We ran r2SCAN meta-GGA on HgGa4As4S [R3m] and found that its density is 5.78 g/cm³, its energy above competing phases is 12 meV/atom and its cohesive energy is 3.04 eV/atom.
When V5C2 (152) [C2/m] is calculated with r2SCAN meta-GGA, the surface energy is 3.07 J/m2.
When Ru2SeS3 [P21] is calculated with r2SCAN meta-GGA, the energy of formation is -0.63 eV/atom.
When Ba3Mn2O8 [R-3m] is calculated with HSE06 hybrid DFT, the energy of formation is -2.21 eV/atom.
When CuMg2GaSe4 [Pmn21] is calculated with r2SCAN+rVV10, the volume is 23.8 Å³/atom.
We ran HSE06 hybrid DFT on Bi3Al5O12 [Ia-3d] and found that its theoretical band gap is 4.38 eV.
When Sc12Co6Te (111) [Im-3] is calculated with r2SCAN meta-GGA, the surface energy is 1.40 J/m2.
When Ba16Hf3Ti12SiO48 [Cm] (no spin) is calculated with HSE06 hybrid DFT, the volume is 13.2 Å³/atom.
When ZnIn2GeN4 [Pc] is calculated with r2SCAN+rVV10, the density is 6.65 g/cm³, the energy above competing phases is 15 meV/atom and the cohesive energy is 4.04 eV/atom.
We ran r2SCAN meta-GGA on Ba2Ca(BO3)2 [C2/m] and found that its energy of formation is -3.10 eV/atom.
We ran r2SCAN+rVV10 on KPtIn3 [Pnma] and found that its energy of formation is -0.41 eV/atom.
We ran r2SCAN meta-GGA on Ba8Au5 [C2/m] and found that its density is 5.80 g/cm³, its energy above competing phases is 16 meV/atom, its cohesive energy is 3.19 eV/atom and its states at Fermi level is 0.80 per eV per atom.
When the (10-1) surface plane of two-layer pseudowollastonite (CaSiO3) [C2/c] is calculated with HSE06, as a correction to r2SCAN, the electron affinity by HSE06 is 1.98 eV and the ionisation energy by HSE06 is 8.52 eV.
We ran r2SCAN meta-GGA on the (110) surface of Cu2HgSnTe4 [I-42m] and found that its surface energy is 0.34 J/m2.
We ran HSE06 hybrid DFT on Ba3Mo2O9 [R-3c] and found that its net moment is 0.00 μB/atom.
When Gd3Ta12SbO36 [Cm] is calculated with r2SCAN meta-GGA (remark: the magnetic order is undecided), the largest atomic moment is 6.89 μB, the magnetisation is 0.12 T and the lead of parallel spins over the best other order is 0.0 meV per magnetic atom.
When Ba2SrOsO6 [P-1] is calculated with r2SCAN meta-GGA, the net moment is 0.00 μB/atom.
We ran r2SCAN+rVV10 on AlGe2Bi [I-42d] and found that its volume is 27.6 Å³/atom.
We ran r2SCAN meta-GGA on Nb2Cr2C3 [C2/m] and found that its volume is 11.1 Å³/atom.
We ran r2SCAN meta-GGA on a neutral O vacancy (V_{O}) in CaGe(BO3)2 [R-3] (O-rich) and found that its defect formation energy is 5.84 eV.
We ran r2SCAN meta-GGA on the (111) surface of AuGa2 [Fm-3m] and found that its surface energy is 0.75 J/m2.
We ran r2SCAN meta-GGA on La2AgSi3 [Fmmm] and found that its shear modulus is 59 GPa and its Young's modulus is 145 GPa.
We ran r2SCAN meta-GGA on V2RuGe (101) [Ama2] and found that its surface energy is 2.26 J/m2.
We ran r2SCAN meta-GGA on NaTeF5 [Pnma] and found that its energy of formation is -2.54 eV/atom.